DFT results

Q: What does PET-MAD give for a (001)-oriented surface of NdRhSi (P4/nmm, tetragonal)?
A: The adsorption energy of intact N2 from a machine-learned potential, with geometries optimized by the same potential is -1.25 eV.

Q: What does PET-MAD give for a (11-21)-oriented surface of YRhIn (P-62m, hexagonal)?
A: The adsorption energy of intact N2 from a machine-learned potential, with geometries optimized by the same potential is -0.48 eV.

Task: estimate the PET-MAD result for a (101)-oriented surface of ZrWRu2P2 (P2_1/m, monoclinic).
Answer: adsorption energy of intact N2 from a machine-learned potential, with geometries optimized by the same potential -1.24 eV

Q: What does PET-MAD give for a (101)-oriented surface of LaIrGa (Pnma, orthorhombic)?
A: The adsorption energy of intact N2 from a machine-learned potential, with geometries optimized by the same potential is -0.72 eV.

Task: estimate the PET-MAD result for a (012)-oriented surface of HfCoP (Pnma, orthorhombic).
Answer: adsorption energy of intact N2 from a machine-learned potential, with geometries optimized by the same potential -1.71 eV

Q: What does PET-MAD give for the (110) surface of B2 ZrRu (Pm-3m)?
A: The adsorption energy of intact N2 from a machine-learned potential, with geometries optimized by the same potential is -1.52 eV.